Calculated properties

compound; symmetry; theory; result
Sc4Cu2AgGa; R-3m; r2SCAN; "states at the Fermi level per eV per atom of its element (Sc 3d) 0.88; states at the Fermi level per eV per atom of its element (Cu 3d) 0.14; states at the Fermi level per eV per atom of its element (Ag 4d) 0.052; states at the Fermi level per eV per atom of its element (Ga 4s) 0.016; states at the Fermi level per eV per atom of its element (Ga 4p) 0.37"
Ru3W; I4/mmm, No. 139; r2SCAN; "states at the Fermi level per eV per atom of its element (W 5d) 0.41; states at the Fermi level per eV per atom of its element (Ru 4d) 0.80"
Al3Ru2Ni; P4/mmm, No. 123; r2SCAN; "states at the Fermi level per eV per atom of its element (Ni 3d) 0.42; states at the Fermi level per eV per atom of its element (Ru 4d) 0.98; states at the Fermi level per eV per atom of its element (Al 3p) 0.16"
Ba2Pt4SnSb3; P-4m2; r2SCAN; "states at the Fermi level per eV per atom of its element (Ba 5d) 0.47; states at the Fermi level per eV per atom of its element (Pt 5d) 0.35; states at the Fermi level per eV per atom of its element (Sn 5s) 0.092; states at the Fermi level per eV per atom of its element (Sn 5p) 0.36; states at the Fermi level per eV per atom of its element (Sb 5s) 0.049; states at the Fermi level per eV per atom of its element (Sb 5p) 0.48"
InNbHf2; P4/mmm, No. 123; r2SCAN; "states at the Fermi level per eV per atom of its element (Hf 5d) 0.77; states at the Fermi level per eV per atom of its element (Nb 4d) 1.12; states at the Fermi level per eV per atom of its element (In 5s) 0.015; states at the Fermi level per eV per atom of its element (In 5p) 0.41"
Zn2Sr3Si2; C2/m, No. 12; r2SCAN; "states at the Fermi level per eV per atom of its element (Sr 4d) 0.56; states at the Fermi level per eV per atom of its element (Zn 3d) 0.007; states at the Fermi level per eV per atom of its element (Si 3p) 0.43"
Ag5La4Ba; P4/mmm, No. 123; r2SCAN; "states at the Fermi level per eV per atom of its element (Ba 5d) 0.94; states at the Fermi level per eV per atom of its element (La 5d) 1.08; states at the Fermi level per eV per atom of its element (La 4f) 0.13; states at the Fermi level per eV per atom of its element (Ag 4d) 0.062"
Pd8V2Nb; C2/m, No. 12; r2SCAN; "states at the Fermi level per eV per atom of its element (Nb 4d) 0.89; states at the Fermi level per eV per atom of its element (V 3d) 1.68; states at the Fermi level per eV per atom of its element (Pd 4d) 0.34"